Calculations on La2Rh3GeSi4 (P-4m2, #115) with r²SCAN yield a La 5d projected DOS at the Fermi level (states/eV per La atom) of 0.61, a La 4f projected DOS at the Fermi level (states/eV per La atom) of 0.068, a Rh 4d projected DOS at the Fermi level (states/eV per Rh atom) of 0.36, a Ge 4s projected DOS at the Fermi level (states/eV per Ge atom) of 0.093, a Ge 4p projected DOS at the Fermi level (states/eV per Ge atom) of 0.19 and a Si 3p projected DOS at the Fermi level (states/eV per Si atom) of 0.32.
With r²SCAN, we obtain for Sc3Ti (P6_3/mmc, #194) a Sc 3d projected DOS at the Fermi level (states/eV per Sc atom) of 0.95 and a Ti 3d projected DOS at the Fermi level (states/eV per Ti atom) of 1.19.
Calculations on BaPdGa3 (I4mm, #107) with r²SCAN yield a Ba 5d projected DOS at the Fermi level (states/eV per Ba atom) of 0.49, a Pd 4d projected DOS at the Fermi level (states/eV per Pd atom) of 0.21, a Ga 4s projected DOS at the Fermi level (states/eV per Ga atom) of 0.057 and a Ga 4p projected DOS at the Fermi level (states/eV per Ga atom) of 0.38.
Calculations on BaCoAl4 (Pmma, #51) with r²SCAN yield a Ba 5d projected DOS at the Fermi level (states/eV per Ba atom) of 0.45, a Co 3d projected DOS at the Fermi level (states/eV per Co atom) of 0.76 and an Al 3p projected DOS at the Fermi level (states/eV per Al atom) of 0.29.
With r2SCAN+rVV10, we obtain for La4RhAsTe2 (P2/m, #10) a Te 5p projected DOS at the Fermi level (states/eV per Te atom) of 0.079.
Calculations on Ca2RhIr3As4 (P-4m2, #115) with r²SCAN yield a Ca 3d projected DOS at the Fermi level (states/eV per Ca atom) of 0.24, a Rh 4d projected DOS at the Fermi level (states/eV per Rh atom) of 0.85, an Ir 5d projected DOS at the Fermi level (states/eV per Ir atom) of 0.46, an As 4s projected DOS at the Fermi level (states/eV per As atom) of 0.026 and an As 4p projected DOS at the Fermi level (states/eV per As atom) of 0.28.
Calculations on La4CoIn3 (P4/mmm) with r²SCAN yield a La 5d projected DOS at the Fermi level (states/eV per La atom) of 0.64, a La 4f projected DOS at the Fermi level (states/eV per La atom) of 0.079, a Co 3d projected DOS at the Fermi level (states/eV per Co atom) of 0.16, an In 5s projected DOS at the Fermi level (states/eV per In atom) of 0.039 and an In 5p projected DOS at the Fermi level (states/eV per In atom) of 0.33.
With r²SCAN, we obtain for GdNi3Al9 (R32, #155) a Gd 5d projected DOS at the Fermi level (states/eV per Gd atom) of 0.43, a Gd 4f projected DOS at the Fermi level (states/eV per Gd atom) of 0.017, a Ni 3d projected DOS at the Fermi level (states/eV per Ni atom) of 0.16 and an Al 3p projected DOS at the Fermi level (states/eV per Al atom) of 0.13.
With r²SCAN, we obtain for Nb2CuGa3 (P6_3/mmc, #194) a Nb 4d projected DOS at the Fermi level (states/eV per Nb atom) of 0.45, a Cu 3d projected DOS at the Fermi level (states/eV per Cu atom) of 0.068, a Ga 4s projected DOS at the Fermi level (states/eV per Ga atom) of 0.004 and a Ga 4p projected DOS at the Fermi level (states/eV per Ga atom) of 0.067.
With r²SCAN, we obtain for Cr2CoIr5 (Amm2, #38) a Cr 3d projected DOS at the Fermi level (states/eV per Cr atom) of 0.88, a Co 3d projected DOS at the Fermi level (states/eV per Co atom) of 0.98 and an Ir 5d projected DOS at the Fermi level (states/eV per Ir atom) of 0.56.
Calculations on Ni5Rh2Zn (Fmmm, #69) with r²SCAN yield a Ni 3d projected DOS at the Fermi level (states/eV per Ni atom) of 0.66, a Rh 4d projected DOS at the Fermi level (states/eV per Rh atom) of 0.80 and a Zn 3d projected DOS at the Fermi level (states/eV per Zn atom) of 0.012.
With r²SCAN, we obtain for Ag2Zn4Al3 (P3m1, #156) an Ag 4d projected DOS at the Fermi level (states/eV per Ag atom) of 0.040, a Zn 3d projected DOS at the Fermi level (states/eV per Zn atom) of 0.010 and an Al 3p projected DOS at the Fermi level (states/eV per Al atom) of 0.26.
With r²SCAN, we obtain for MgTiIrGa (F-43m, #216) a Ti 3d projected DOS at the Fermi level (states/eV per Ti atom) of 0.62, an Ir 5d projected DOS at the Fermi level (states/eV per Ir atom) of 0.36, a Ga 4s projected DOS at the Fermi level (states/eV per Ga atom) of 0.055 and a Ga 4p projected DOS at the Fermi level (states/eV per Ga atom) of 0.080.
Calculations on PdRhTe6 (R-3, #148) with r2SCAN+rVV10 yield a Pd 4d projected DOS at the Fermi level (states/eV per Pd atom) of 0.34, a Rh 4d projected DOS at the Fermi level (states/eV per Rh atom) of 0.51, a Te 5s projected DOS at the Fermi level (states/eV per Te atom) of 0.034 and a Te 5p projected DOS at the Fermi level (states/eV per Te atom) of 0.51.
With r2SCAN+rVV10, we obtain for SrPt2Bi2 (P2_1/m, #11) a Sr 4d projected DOS at the Fermi level (states/eV per Sr atom) of 0.30, a Pt 5d projected DOS at the Fermi level (states/eV per Pt atom) of 0.29, a Bi 6s projected DOS at the Fermi level (states/eV per Bi atom) of 0.043 and a Bi 6p projected DOS at the Fermi level (states/eV per Bi atom) of 0.42.
With r²SCAN, we obtain for MgCuAu2 (Fm-3m, #225) a Cu 3d projected DOS at the Fermi level (states/eV per Cu atom) of 0.091 and an Au 5d projected DOS at the Fermi level (states/eV per Au atom) of 0.055.